Calculations on the etch step (*Si)3Si(CH3) + HF(g) → (*Si)3SiF + CH4(g) (HF replacing CH3) on CH3-functionalized silicon (111) with a single Si-CH3 bond at each outermost atom (periodic slab with a lateral area of 1.15 nm²) with HSE06-D3(BJ)//r²SCAN+rVV10 (remark: its k-points omit Γ, so the gap may be too wide) yield a vacuum-referenced energy of the slab's lowest unoccupied state after reaction and desorption of any volatile product of -2.78 eV.
With HSE06-D3(BJ)//r²SCAN+rVV10, we obtain for the etch step (*O)SiF3 + H2O(g) → *OH + SiF3(OH)(g) (H2O breaking the last Si-O back bond; once the site has reacted with 2 HF) on F-terminated α-cristobalite SiO2(101) (4.9 F nm⁻²) (periodic slab with a lateral area of 1.63 nm²) a vacuum-referenced energy of the slab's lowest unoccupied state after reaction and desorption of any volatile product of -1.84 eV.